crystal	system	functional	remark	Fermi level above the amorphous Si3N4 VBM at which charge states +1 and 0 have equal formation energy [eV]
interstitial O near the interface of SiO2 on Si3N4	2.9 Å into the amorphous Si3N4 from interface 1, bonded to 2 Si at charge +1, bonded to 2 Si at charge -2	HISS	one site in one model; the glass itself may hold the carrier; includes a wider rearrangement of the stack; the same calculation in HSE06 missed its lab check	0.88